DFT results

Calculations on tetragonal (P4mm) PbTiO3(001) sandwiched between short-circuited Cu(001) electrodes (16 cation planes, TiO2/PbO terminated (bottom/top), fcc Cu electrodes strained to the film, abrupt monodomain model, P pointing toward the top interface, planes counted from the interface P points away from) with r²SCAN+rVV10 (remark: not checked against measurements; the electrode is strained by up to 8.7%) yield a layer-resolved density of states at EF for cation layer 1 of 0.043 per eV per cation, a layer-resolved density of states at EF for cation layer 2 of 0.0027 per eV per cation, a layer-resolved density of states at EF for cation layer 3 of 0.0021 per eV per cation, a layer-resolved density of states at EF for cation layer 4 of 7.6e-05 per eV per cation, a layer-resolved density of states at EF for cation layer 5 of 0.00010 per eV per cation and a layer-resolved density of states at EF for cation layer 6 of 2.6e-06 per eV per cation.